{"formula": "C11H19NO", "sg": "No. 4", "xc": "r²SCAN+SOC", "valence spin splitting [meV]": 1, "conduction spin splitting [meV]": 0.00}